We ran hybrid DFT (HSE06) on Ca on Ga's site next to interstitial Li in wurtzite GaN in P63mc (charge +1, spin 1/2, about Cs symmetry, nucleus: Ga with 4 N at 1.92 to 1.96 Å, 1.96 Å from the atom with the most spin, mean of 2 alike) and found that its ⁶⁹Ga nuclear quadrupole coupling eQV_zz/h is 24.4 MHz, its η is 0.46, its spin density integrated over the atom's Voronoi cell is -0.009 electrons, its s-projected spin magnetization within the atom's PAW sphere is -0.005 electrons, its p-orbital spin population in the atom's PAW sphere is -0.012 electrons and its N_d↑ − N_d↓ in the atom's PAW sphere is 0.007 electrons.